Computed values

Calculations on HfZr2GeO8 (Cm) with AM05 yield a volume per atom of 13 Å3/atom.
Calculations on Fe2Pt3Co3 (P4mm) with DFT-PBE yield a density of states N(E) averaged over approximately E_F ± 0.2 eV of 0.770 states/eV per atom, a spin polarisation in the vicinity of the Fermi level of -43.87 % and a maximum local spin moment of 2.917 μB.